Simulation summary

Pb on top of AlGaAs2(001) was studied in r2SCAN with HSE06 band edges (remark: this method failed a lab check: a barrier's change between two contacts on one III–V crystal; this method failed a lab check: a barrier's change between two nitrides or other such compounds on Si or Ge), where its electron injection barrier equals 1.31 eV and its hole injection barrier equals 0.432 eV. Within HSE06 + SOC, the Cd0.6875Zn0.3125Se/MgSe heterojunction (substrate: InP(001)) is found to have an Ec(second layer) - Ec(first layer) of 1.07 eV, an Ev(first layer) - Ev(second layer) of 0.901 eV, a theoretical energy gap of the first layer of 1.56 eV and a theoretical energy gap of the second layer of 3.52 eV. Within DFT (r2SCAN), ZrNbGa2Al4 (space group P4mm) is found to have a magnetic moment per atom of 0.00 μB/atom. the 2D heterostructure MoTeS/PtSeTe was studied in HSE06 with r2SCAN's spin-orbit shift (remark: unreliable, as it has next to no gap), where its theoretical energy gap of the bottom layer equals 1.13 eV and its theoretical energy gap of the top layer equals 1.49 eV. Within DFT (r2SCAN), AlTi2N (space group P4/nmm) is found to have a magnetic moment per atom of 0.00 μB/atom. SrF2(110) deposited on CdSiAs2(101) was studied in r2SCAN+rVV10, where its W_sep equals 0.391 J/m2, its shortest interatomic distance across the interface equals 2.21 Å and its interfacial dipole shift equals -1.27 eV. Within r2SCAN+rVV10 with HSE06 band edges, F-43m CdS(110) on Pnma LaYO3(100) is found to have an Ev(film) - Ev(substrate) of 0.756 eV and an Ec(film) - Ec(substrate) of -3.49 eV. PbSe(110) deposited on trigonal SiO2(01-11) was studied in r2SCAN+rVV10, where its W_sep equals 0.257 J/m2, its shortest interatomic distance across the interface equals 2.13 Å and its interfacial dipole shift equals -0.927 eV.